Computed values

| Crystal | Space group | System | Functional | Remark | Result |
|---|---|---|---|---|---|
| In₃Ga₂AlN₆ | P3m1, no. 156 | uniaxial strain ε = +1% along [0001] | PBEsol | - | mean lateral strain ε_lat -0.237 % |
| BiAsTa₂O₄S₄ | - | isolated sheet, fixed BiPTa₂O₄S₄ cell | PBEsol | doubtful | E_vac − E_VBM 6.22 eV |